First-principles data

When dhcp Pd (space group P63/mmc) is calculated with AM05, the mean Fermi velocity is 2.337 10⁵ m/s and the energy relative to the fcc structure is 15.03 meV/atom.
When HgCu (space group P-6m2) is calculated with DFT (r2SCAN) (remark: doubtful), the mean Fermi velocity is 12.37 10⁵ m/s.
We ran DFT (r2SCAN) on AuCd (space group R-3m) (remark: doubtful) and found that its mean Fermi velocity is 12.32 10⁵ m/s.
We ran DFT-PBEsol on AuPd2Zn (space group P4/mmm) (remark: doubtful) and found that its mean Fermi velocity is 4.636 10⁵ m/s.
When WV (space group Fd-3m) is calculated with DFT-PBEsol (remark: doubtful), the mean Fermi velocity is 5.230 10⁵ m/s.
We ran DFT-PBEsol on CaPtAs (space group P-6m2) (remark: doubtful) and found that its mean Fermi velocity is 6.259 10⁵ m/s.
We ran HSEsol on In2AuAg (space group Fm-3m) (on the lattice of Mg2AuAg) (remark: doubtful) and found that its mean Fermi velocity is 11.96 10⁵ m/s.
We ran r2SCAN+rVV10 on TaRuNiCu (space group Pmmm) (on the lattice of TaRuPtCu) (remark: doubtful) and found that its mean Fermi velocity is 3.456 10⁵ m/s.
We ran BEEF-vdW on TaAu (space group P4/nmm) and found that its mean Fermi velocity is 4.931 10⁵ m/s.
We ran optPBE-vdW on MgLaSn2 (space group P4/mmm) (remark: doubtful) and found that its mean Fermi velocity is 6.102 10⁵ m/s.
When ZrGa2 (space group P6/mmm) (+4.5% shear strain between [0001] and [11-20]) is calculated with DFT (r2SCAN) (remark: doubtful), the mean Fermi velocity is 4.697 10⁵ m/s.
We ran rMS-RPBEl on LiCu3 (space group Pmm2) (on the lattice of PdCu3) (remark: doubtful) and found that its mean Fermi velocity is 8.458 10⁵ m/s.
When LuCoC2 (space group Amm2) is calculated with DFT-PBEsol (remark: doubtful), the mean Fermi velocity is 2.510 10⁵ m/s.
We ran DFT-PBEsol on Ir3In (space group Pm-3m) (remark: doubtful) and found that its mean Fermi velocity is 3.280 10⁵ m/s.
We ran WC+SOC on Y2PdAg (space group P4/mmm) (remark: doubtful) and found that its mean Fermi velocity is 4.671 10⁵ m/s.
When Lu2PtPd (space group Fm-3m) is calculated with TPSS (remark: doubtful), the mean Fermi velocity is 7.355 10⁵ m/s.
When MoSi2 (space group P4/mmm) is calculated with MS-B86bl (remark: doubtful), the mean Fermi velocity is 6.323 10⁵ m/s.
We ran hybrid DFT (HSE06) on BaPd2Ge (space group R-3m) (remark: doubtful) and found that its mean Fermi velocity is 6.421 10⁵ m/s.
We ran DFT-PBEsol on HfTiC2 (space group P4/mmm) and found that its mean Fermi velocity is 5.182 10⁵ m/s.
When AgSb2 (space group P-3m1) is calculated with PBEsol+D3 (remark: doubtful), the mean Fermi velocity is 9.206 10⁵ m/s.
When PdAuSn (space group I4mm) is calculated with optB88-vdW (remark: doubtful), the mean Fermi velocity is 8.939 10⁵ m/s.
When InAl3 (space group Cmmm) is calculated with DFT (r2SCAN) (remark: doubtful), the mean Fermi velocity is 12.63 10⁵ m/s.
When NbAl (space group Fd-3m) (on the lattice of WAl) is calculated with DFT (LDA) (remark: doubtful), the mean Fermi velocity is 4.096 10⁵ m/s.
We ran AM05 on AgAu (space group P4/nmm) (remark: doubtful) and found that its mean Fermi velocity is 11.78 10⁵ m/s.
When CaAg2In (space group Fm-3m) is calculated with TM (remark: doubtful), the mean Fermi velocity is 7.784 10⁵ m/s.
We ran DFT (r2SCAN) on Nb2MoZn (space group P4/mmm) (-2.25% uniaxial strain along [110], other dimensions held) (remark: doubtful) and found that its mean Fermi velocity is 4.364 10⁵ m/s.
We ran DFT-PBEsol on L12 Ti3Al (space group Pm-3m) (remark: doubtful) and found that its mean Fermi velocity is 1.761 10⁵ m/s.
When Rh2CuV (space group Fm-3m) is calculated with r2SCAN+SOC, the mean Fermi velocity is 2.762 10⁵ m/s.
When L21 ZrPd2Al (+1% biaxial strain in the (001) plane) is calculated with hybrid DFT (HSE06), the mean Fermi velocity is 4.918 10⁵ m/s, the energy relative to the unstrained cell is 1.211 meV/atom and the mean in-plane stress, positive in tension is 0.992 GPa.
When HfSi (space group Cmcm) is calculated with DFT (r2SCAN) (remark: doubtful), the mean Fermi velocity is 5.478 10⁵ m/s.
We ran r2SCAN-L on Cu2NiPt (space group P4/mmm) (on the lattice of Cu2NiCo) and found that its mean Fermi velocity is 2.855 10⁵ m/s and its largest spin moment on one atom is 0.000 μB.
We ran WC on WRu2Cu (space group P4/mmm) (on the lattice of WPt2Cu) (remark: doubtful) and found that its mean Fermi velocity is 3.538 10⁵ m/s.